Compound & System & Theory & Remark & Result \\
\hline
oxygen-deficient ferroelectric o-phase HfO2 (Pca2_1), uncompensated, O-site vacancy fraction 3.12% & in-plane lattice fixed to that of the (001)-oriented polar phase under -2% biaxial strain, own lowest-energy orientation, Hf32O62 supercell & HSE06 on r2SCAN+rVV10 geometries & not checked against measurements & energy above the polar Pca2_1 film -31.6 meV per formula unit \\
α-aluminum(III) oxide & aluminum-site palladium, charge -2, spin 1/2, about C1 symmetry, nucleus: O with 3 Al at 1.77 to 1.86 Å and 1 Pd at 2.10 Å, 2.1 Å from the atom with the most spin & r2SCAN on HSE06 geometries & - & spin density integrated over the atom's Voronoi cell 0.033 electrons \\
H_i near the o-HfO2(100)/a-Al2O3 interface & host a-Al2O3, depth from interface 1: 3.6 Å, bonded neighbors: 1 O at q = +1, 2 Al at q = -1 & DFT-HSE06 & one site in one model & total spin magnetization in charge state +1 0.00 μ_B; shortest bond length of the H atom, to O, charge state +1 0.986 Å; intrinsic atomic orbital charge, H atom, q = +1 0.39 e \\
interstitial oxygen near the interface between amorphous HfO2 and the underlying amorphous In3GaZn2O8 & site 0.5 Å deep on the a-In3GaZn2O8 side of interface 2, coordination 1 Hf + 1 O + 2 Zn for q = 0, 2 Hf + 1 Zn for q = -2 & DFT-r2SCAN & one site in one model; the glass itself may hold the carrier; includes a wider rearrangement of the stack; the defect moves or rebonds away from this site; the same calculation in HSE06 missed its lab check & thermodynamic charge-state transition energy (0/-2) measured from the valence band top of amorphous In3GaZn2O8 0.71 eV \\